HSE06 hybrid DFT gives ThSeS (Pnma, #62) a Heyd–Scuseria–Ernzerhof (HSE06) bulk modulus B of 101 GPa, a HSE06 shear modulus G of 44 GPa and an elastic modulus E at the HSE06 level of 115 GPa.
HSE06 hybrid DFT predicts that sodium tetrafluoroaurate (NaAuF4) (I4/mcm, #140) has a Heyd–Scuseria–Ernzerhof (HSE06) bulk modulus B of 31 GPa, a HSE06 shear modulus G of 15 GPa and an elastic modulus E at the HSE06 level of 39 GPa.
HSE06 hybrid DFT gives half-Heusler LiAlGe a Heyd–Scuseria–Ernzerhof (HSE06) bulk modulus B of 63 GPa, a HSE06 shear modulus G of 58 GPa and an elastic modulus E at the HSE06 level of 133 GPa.
HSE06 hybrid DFT predicts that LaOS (Cmce) has a Heyd–Scuseria–Ernzerhof (HSE06) bulk modulus B of 93 GPa, a HSE06 shear modulus G of 44 GPa and an elastic modulus E at the HSE06 level of 113 GPa.
HSE06 hybrid DFT gives TlCo2AlO6 (C2/m) a Heyd–Scuseria–Ernzerhof (HSE06) bulk modulus B of 150 GPa, a HSE06 shear modulus G of 76 GPa and an elastic modulus E at the HSE06 level of 195 GPa.
HSE06 hybrid DFT gives PbZnF6 (R-3) a Heyd–Scuseria–Ernzerhof (HSE06) bulk modulus B of 18 GPa, a HSE06 shear modulus G of 21 GPa and an elastic modulus E at the HSE06 level of 45 GPa.
HSE06 hybrid DFT predicts that NaAuO2 (C2/m) has a Heyd–Scuseria–Ernzerhof (HSE06) bulk modulus B of 66 GPa, a HSE06 shear modulus G of 31 GPa and an elastic modulus E at the HSE06 level of 81 GPa.
HSE06 hybrid DFT gives Cs5AuP2 (R-3m, #166) a Heyd–Scuseria–Ernzerhof (HSE06) bulk modulus B of 17 GPa, a HSE06 shear modulus G of 6 GPa and an elastic modulus E at the HSE06 level of 16 GPa.
HSE06 hybrid DFT gives MgBe2P2 (P-3m1) a Heyd–Scuseria–Ernzerhof (HSE06) bulk modulus B of 95 GPa, a HSE06 shear modulus G of 62 GPa and an elastic modulus E at the HSE06 level of 154 GPa.
HSE06 hybrid DFT gives TaBO4 (I41/amd) a Heyd–Scuseria–Ernzerhof (HSE06) bulk modulus B of 303 GPa, a HSE06 shear modulus G of 174 GPa and an elastic modulus E at the HSE06 level of 437 GPa.
HSE06 hybrid DFT gives Cs2TiGa2As4 (P42/mcm, #132) a Heyd–Scuseria–Ernzerhof (HSE06) bulk modulus B of 29 GPa, a HSE06 shear modulus G of 20 GPa and an elastic modulus E at the HSE06 level of 50 GPa.
HSE06 hybrid DFT predicts that lithium hexafluorohafnate (Li2HfF6) (P-31m, #162) has a Heyd–Scuseria–Ernzerhof (HSE06) bulk modulus B of 60 GPa, a HSE06 shear modulus G of 38 GPa and an elastic modulus E at the HSE06 level of 94 GPa.